crystal	space group	functional	remark	formation energy [eV/atom]	lab value
InB₇N₈	Amm2, No. 38	rev-vdW-DF2	-	-0.82	-
BeCdSSe	R3m, No. 160	DFT-PBEsol	-	-0.60	-
TaScP₂Cl₂	P2/m, No. 10	PBE+D3(BJ)	-	-0.78	-
Cu₅Pt	P2/m, No. 10	DFT-r2SCAN	doubtful: it includes the strain energy of another functional's geometry	-0.08	-
MnCoFe₂	P4/mmm, No. 123	DFT-PBEsol	-	0.03	-
lithium aluminum oxide (LiAlO₂)	R3m, No. 160	SevenNet-0 (machine-learned potential)	-	-2.66	LiAlO2 (γ, P41212): formation enthalpy = -1188.7 kJ/mol (298.15 K, solution calorimetry)
Mg₄Te₃Se	P-43m, No. 215	PET-OMAD-S (machine-learned potential)	-	-0.91	-
Al₃B₅Ge	Amm2, No. 38	DFT-PBE	-	0.26	-
Pt₂LaSi₂	P4/nmm, No. 129	DFT-PBE	-	-1.12	-
AlNi₆Au	P4/mmm, No. 123	DFT-PBE	doubtful: it includes the strain energy of another functional's geometry	-0.15	-
NbBa₂CeO₆	P4/mmm, No. 123	DFT-PBE	-	-2.98	-
AgLiTe	F-43m, No. 216	PBE+D3(BJ)	-	-0.52	-
Ni₃Co	R-3m, No. 166	DFT (LDA)	doubtful: it includes the strain energy of another functional's geometry	0.01	-
TiSiC2	P3m1	DFT-PBEsol	-	-0.09	-
chalcopyrite AgGaS2	I-42d	DFT-r2SCAN	-	-0.64	formation enthalpy = -302.8 kJ/mol (298 K, EMF)
AlBNP	R3m, No. 160	PET-OMAD-S (machine-learned potential)	-	-0.81	-